Calculated properties

compound  symmetry  case  functional  remark  highest-frequency Γ mode without LO–TO splitting [cm-1]
inverse spinel SnMg$_{2}$O$_{4}$  Imma  -  r2SCAN  without LO-TO splitting  658
PbHf$_{3}$O$_{8}$  Immm  -3% (001) biaxial strain, out-of-plane dimension fixed  PBEsol  without LO-TO splitting  833
SrSn2S3  P-3m1  -  PBEsol  without LO-TO splitting  249
VPdS2  P-6m2  -  PBEsol  without LO-TO splitting  542